First-principles data

Calculations on SnGe (space group P6_3/mmc, hexagonal) (4 GPa) with PET-OMat-S (machine-learned potential) yield an enthalpy with the I-4m2 phase taken as zero of 57.48 meV per atom.

Calculations on WTaO4 (space group I-4m2, tetragonal) (at 12 GPa, initial structure F222) with GGA-PBE (remark: doubtful: it includes the strain energy of another functional's geometry) yield an enthalpy with the I-4m2 phase taken as zero of 0.020 meV per atom.